compound & space group & case & theory & remark & result & experiment \\
\hline
radium vanadium nitride (RaVN2) & #64 & - & r2SCAN shifted to the HSE06 gap & - & calculated absorption onset relative to the band gap 0.18 eV; direct optical absorption onset E_onset at 10 μm⁻¹ 1.39 eV; direct contribution to the absorption coefficient at 589 nm 18 per μm; limiting efficiency of a 0.5-micrometre-thick solar cell based on the direct absorption spectrum 28.0 % & - \\
radium americium iridium oxide (Ra2AmIrO6) & #225 & - & r2SCAN meta-GGA & - & n(O 2p) per atom summed over filled states 5.0; occupied O 2p band centre relative to EF -3.82 eV & - \\
RhPd2Sn4 & R-3m & 119Sn Mössbauer spectrum & r2SCAN meta-GGA & - & site-averaged isomer shift δIS (CaSnO3 or SnO2 reference) 2.03 mm/s & - \\
Ni2Fe3Nb(PO4)6 & #146 & - & r2SCAN+U & - & heat of formation -2.3 eV per atom & - \\
potassium platinum oxide (K3PtO2) & #58 & - & r2SCAN shifted to the HSE06 gap & - & refractive index na at 589 nm 2.05; refractive index nb at 589 nm 1.98; RI at 589 nm (along c) 1.95 & - \\
Ba6P2N & #14 & - & r2SCAN+rVV10 & - & interstitial electron count per f.u. 0.14 & - \\
calcium rhodium boride (Ca3Rh8B6) & #69 & - & r2SCAN meta-GGA & - & reflectivity for light of wavelength 450 nm 45 %; reflectivity for light of wavelength 550 nm 47 %; reflectivity for light of wavelength 633 nm 48 %; reflectivity for light of wavelength 650 nm 48 % & - \\
MgHfPtCu & F-43m & - & r2SCAN meta-GGA & - & lightness (L*) 68; a* value 8; CIELAB b* (+ yellow, − blue) -2; CIELAB chroma 9 & - \\
K2BaCu(NO2)6 & Fmmm & - & r2SCAN+U & - & mean atoms-in-molecules (AIM) basin volume for K 22.4 Å³; mean atoms-in-molecules (AIM) basin volume for Ba 22.3 Å³; mean atoms-in-molecules (AIM) basin volume for Cu 9.7 Å³; mean atoms-in-molecules (AIM) basin volume for N 8.2 Å³; mean atoms-in-molecules (AIM) basin volume for O 16.0 Å³ & - \\
barium gallium zirconium oxide (Ba3Ga2ZrO8) & #164 & - & r2SCAN meta-GGA & - & gallium electric field gradient (Vzz) -9.62 ×10²¹ V/m²; Ga quadrupolar asymmetry parameter ηQ 0.00; magnitude of CQ(Ga) 39.8 MHz; highest Ga NQR frequency 19.9 MHz; zirconium electric field gradient (Vzz) -2.67 ×10²¹ V/m²; Zr quadrupolar asymmetry parameter ηQ 0.00 & - \\
magnesium zirconium sulfide (MgZr2S4) & #10 & - & r2SCAN meta-GGA & - & volume 20 Å³ per atom & - \\
Ti3Ni2Pt intermetallic & #10 & - & r2SCAN meta-GGA & - & volume 14 Å³ per atom & - \\
calcium yttrium magnesium oxide (CaY2MgO) & #123 & - & r2SCAN meta-GGA & - & n(Y 4d) per atom summed over filled states 2.2; occupied Y 4d band centre relative to EF -1.33 eV; n(O 2p) per atom summed over filled states 5.0; occupied O 2p band centre relative to EF -5.75 eV & - \\
PtAlRhO6 & P-31c & - & HSE06 hybrid DFT & - & calculated energy gap 0.0 eV & - \\
cerium samarium nitride (CeSm3N4) & #65 & - & HSE06 hybrid DFT & 4f moments left out & max abs(m) in Ce atomic spheres 0.78 Bohr magnetons & - \\
PdZn2 intermetallic & #35 & - & r2SCAN meta-GGA & - & Bader partial charge averaged over Pd sites -0.59 e; Bader partial charge averaged over Zn sites 0.30 e & - \\
Sc4SeS4 & #12 & - & r2SCAN meta-GGA & - & Fermi-level DOS projected onto Sc 3d orbitals (per eV per Sc atom) 0.85; Fermi-level DOS projected onto Se 4p orbitals (per eV per Se atom) 0.060; Fermi-level DOS projected onto S 3p orbitals (per eV per S atom) 0.060 & - \\
lanthanum molybdenum oxide (LaMoO4) & #88 & - & r2SCAN+U & elastically unstable & elastic stiffness C11 195 GPa; elastic stiffness C12 130 GPa; elastic stiffness C13 70.7 GPa; elastic stiffness C33 157 GPa; elastic stiffness C44 34.7 GPa; elastic stiffness C66 16.4 GPa & - \\
AgPtBr2F4 & #12 & - & r2SCAN meta-GGA & - & mean atoms-in-molecules (AIM) basin volume for Ag 18.4 Å³; mean atoms-in-molecules (AIM) basin volume for Pt 13.4 Å³; mean atoms-in-molecules (AIM) basin volume for Br 26.9 Å³; mean atoms-in-molecules (AIM) basin volume for F 14.3 Å³ & - \\
nickel iridium antimonide (NiIrSb) & #129 & - & r2SCAN meta-GGA & - & imaginary part of the interband dielectric function at 0.5 eV 21; imaginary part of the interband dielectric function at 0.75 eV 34; imaginary part of the interband dielectric function at 1 eV 44; imaginary part of the interband dielectric function at 1.25 eV 32; imaginary part of the interband dielectric function at 1.5 eV 25; imaginary part of the interband dielectric function at 2 eV 21 & - \\
lanthanum oxysulfate & #15 & - & r2SCAN meta-GGA & - & calculated energy gap 5.3 eV & band gap = 5.3 eV (monoclinic) \\
calcium rhodium tin antimonide (Ca2Rh4Sn3Sb) & #115 & - & r2SCAN meta-GGA & - & reflectivity for light of wavelength 450 nm 41 %; reflectivity for light of wavelength 550 nm 52 %; reflectivity for light of wavelength 633 nm 62 %; reflectivity for light of wavelength 650 nm 63 % & - \\
HfZrIrCu intermetallic & #216 & - & r2SCAN meta-GGA & - & unscreened intraband plasma energy 4.37 eV; lowest plasmon frequency 14.67 eV; localized surface plasmon resonance quality factor −ε1/ε2 at 633 nm 0.50; solar absorptance αs (opaque) 43 %; visible transmittance T_vis at a film thickness of 10 nm 42 %; average interband ε₂ between 800 and 2500 nm 39 & - \\
cesium potassium magnesium phosphide (CsKMg2P2) & #99 & - & r2SCAN+rVV10 & - & energy spacing of the two uppermost valence bands 0.00 eV & - \\